DFT results

Zr2Pt6B in Fm-3m | DFT-r2SCAN | density 16.02 g/cm³ | mean distance to the nearest neighbour 2.314 Å | lattice constant a 8.269 Å | mean distance from the Zr site to its 12 nearest neighbours 2.925 Å
MoSnSeTe₃ in P6̄m2 | r2SCAN+rVV10 | density 6.884 g/cm³ | mean distance to the nearest neighbour 2.812 Å | lattice constant a 3.658 Å | lattice constant c 28.16 Å | mean distance from the Sn site to its 6 nearest neighbours 2.876 Å
MnAcTeO₆ in P3̄1m | DFT-r2SCAN (remark: not the ground state) | density 6.460 g/cm³ | mean distance to the nearest neighbour 2.033 Å | lattice constant a 5.303 Å | lattice constant c 10.67 Å
CrV₆Ge in P3 | DFT-r2SCAN | density 6.836 g/cm³ | mean distance to the nearest neighbour 2.404 Å | lattice constant a 6.669 Å | lattice constant c 8.141 Å